DFT results

Compound  Space group  System  Theory  Remark  Distance from Pt to O (the 2 nearest O) [Å]  Stretching force constant between Pt and O (the 2 nearest O) [eV/Å²]  Distance from Pt to O (the 3rd to 4th nearest O) [Å]  Stretching force constant between Pt and O (the 3rd to 4th nearest O) [eV/Å²]  Distance from Pt to O (the 5th nearest O) [Å]  Stretching force constant between Pt and O (the 5th nearest O) [eV/Å²]
ZnInGaO4  R3m, #160  Pt incorporated on the Ga sublattice, ordered model, neutral, 1 unpaired electron  HSE06  its small supercell probably lowers the symmetry  2.01  13.0  2.03  9.6  2.15  6.2